gaseous Al(N(CH3)2)2(Me-amd), 10 Pa in 100 Pa of N2, Me-amd: N,N'-dimethylacetamidinate by unimolecular rate theory on CCSD(T)//PBE0-D3(BJ) (remark: the same calculation in ωB97M-V missed its lab check on main-group rates) => log₁₀ of the overall single-step unimolecular decomposition rate (s⁻¹) at 400 °C -1.7